Computed values

Crystal, Symmetry, Case, Functional, Calculated VBM–CBM gap [eV]
YSc5WO12, P1, "+2% biaxial strain in the (001) plane, other dimensions held", HSE06, 4.66
Mg3SnS4, P4/mmm, -, PBEsol, 0.00
PdTa2, P4/nmm, -, HSE06, 0.00
Cd3MgTe4, Pmm2, -, DD-r2SCANH, 2.30